HSE06 run on rhombohedral Ag₃AuS₂ in R3̄m finished: theoretical minimum direct energy gap = 1.90 eV